Calculated properties

formula	space group	case	method	remark	result
rhombohedral gallium(III) antimonide	R-3m	-	LDA	-	DOS within ~0.2 eV of EF 0.039 states/eV per atom
cubic GaAgPtMg	F-43m	-	HSE	-	DOS within ~0.2 eV of EF 0.252 states/eV per atom; average Fermi velocity 13.08 10⁵ m/s
CoAg3Cu2	C2/m	(110) surface, 10.3 Å film	r²SCAN	-	DOS within ~0.2 eV of EF 0.344 states/eV per atom; near-EF spin polarization -21.12 %; maximum local spin moment 2.005 μ_B
tetragonal CoCaSi(100) surface	P4/nmm	9.7 Å film	r2SCAN+rVV10	-	DOS within ~0.2 eV of EF 0.772 states/eV per atom
SrAuBi2	P4/nmm	(100) surface, 7.1 Å film	HSE	-	DOS within ~0.2 eV of EF 0.657 states/eV per atom
orthorhombic PdScSi(001) surface	Pnma	14.9 Å film	GGA-PBEsol	-	DOS within ~0.2 eV of EF 0.768 states/eV per atom
monoclinic IrY2Ge(100) surface	P21/m	10.7 Å film	optPBE-vdW	-	DOS within ~0.2 eV of EF 0.842 states/eV per atom
Pd3V	-	(111)-cut slab, about 11 Å thick, with Pt for the outermost Pd	GGA-PBEsol	-	DOS within ~0.2 eV of EF 1.001 states/eV per atom; near-EF spin polarization 70.38 %; maximum local spin moment 1.214 μ_B
tetragonal CuFeO	P4/nmm	two-dimensional crystal, 1 layer	MVS	not the ground state	DOS within ~0.2 eV of EF 0.662 states/eV per atom; near-EF spin polarization -72.07 %; maximum local spin moment 3.677 μ_B
orthorhombic NiPt6Mn2(001) surface	Fmmm	11.6 Å film	HSE	not the ground state	DOS within ~0.2 eV of EF 0.334 states/eV per atom; near-EF spin polarization -5.18 %; maximum local spin moment 4.396 μ_B
CsCl-type AgLa(110) surface	-	15.9 Å film	GGA-PBEsol	-	DOS within ~0.2 eV of EF 1.151 states/eV per atom
trigonal MoVC(11-20) surface	P3m1	4.4 Å film	HSE	-	DOS within ~0.2 eV of EF 0.455 states/eV per atom
AlCa2Sr	-	(110)-cut slab, about 8 Å thick (on the ordered crystal's own axes), with Sc for the outermost Ca	GGA-PBEsol	-	DOS within ~0.2 eV of EF 1.444 states/eV per atom
Ag3Sn4	C2/m	(001) surface, 16.6 Å film	LDA	doubtful	DOS within ~0.2 eV of EF 0.397 states/eV per atom
cubic InCuAuHf	F-43m	-	WC	-	DOS within ~0.2 eV of EF 0.336 states/eV per atom; average Fermi velocity 7.110 10⁵ m/s
orthorhombic Pd2Mo(001) surface	Cmcm	11.1 Å film	SOGGA	-	DOS within ~0.2 eV of EF 0.827 states/eV per atom
monoclinic Zr2YCa3N6(010) surface	C2/m	15.1 Å film	r2SCAN+D3(BJ)	-	DOS within ~0.2 eV of EF 0.451 states/eV per atom
AuCu2Zn	Pmm2	(110) surface, 4.3 Å film	HSE	doubtful	DOS within ~0.2 eV of EF 0.252 states/eV per atom
rhombohedral GaZnAu4Sc2(11-20) surface	R-3m	4.6 Å film	HISS	-	DOS within ~0.2 eV of EF 0.455 states/eV per atom
orthorhombic CrV(110) surface	Imma	3.5 Å film	LDA	doubtful	DOS within ~0.2 eV of EF 1.441 states/eV per atom
tetragonal NiMgN(110) surface	P4/mmm	6.6 Å film	HSE	-	DOS within ~0.2 eV of EF 0.152 states/eV per atom; near-EF spin polarization -91.12 %; maximum local spin moment 0.857 μ_B
orthorhombic Pd3Ta(001) surface	Pmmn	14.5 Å film	GGA-PBEsol	-	DOS within ~0.2 eV of EF 0.540 states/eV per atom
L12 TiIr3	Pm-3m	(311) surface, 5.8 Å film	r²SCAN	-	DOS within ~0.2 eV of EF 0.851 states/eV per atom
tetragonal Al4Ni2RhIr(110) surface	P4/mmm	8.3 Å film	GGA-PBEsol	doubtful	DOS within ~0.2 eV of EF 0.448 states/eV per atom
rhombohedral RhRu5	R32	-	GGA-PBEsol	-	DOS within ~0.2 eV of EF 0.876 states/eV per atom
tetragonal Hf4SiP(101) surface	P4/mcc	4.0 Å film	MVS	-	DOS within ~0.2 eV of EF 0.568 states/eV per atom
rhombohedral NbZrHf2N4	R-3m	-	LDA	-	DOS within ~0.2 eV of EF 0.337 states/eV per atom
Sc4Ir3	R-3m	-	r2SCAN+SOC	-	DOS within ~0.2 eV of EF 0.545 states/eV per atom
tetragonal Ni2Ru2Mo(110) surface	I4mm	7.4 Å film	HISS	-	DOS within ~0.2 eV of EF 0.747 states/eV per atom
monoclinic AlCa2F8(100) surface	C2/m	8.8 Å film	r²SCAN	-	DOS within ~0.2 eV of EF 0.935 states/eV per atom
tetragonal SnSrS2F	P4/nmm	-	r²SCAN	-	DOS within ~0.2 eV of EF 0.173 states/eV per atom
orthorhombic NiPt6Co2(010) surface	Fmmm	5.6 Å film	BEEF-vdW	-	DOS within ~0.2 eV of EF 1.206 states/eV per atom; near-EF spin polarization -55.76 %; maximum local spin moment 2.070 μ_B